{"compound": "LiMn3O(PO4)3", "space_group": "P21/m", "method": "r²SCAN+U", "free energy of adsorbed OH [eV]": 1.36}
{"compound": "MoV3O6", "space_group": "R3, No. 146", "method": "r²SCAN+U", "free energy of adsorbed OH [eV]": -0.15, "overpotential of oxygen evolution [V]": 1.77, "free energy of the step from OH to O [eV]": 0.16, "distance from 1.6 eV of the free energy of the step from OH to O [eV]": 1.44}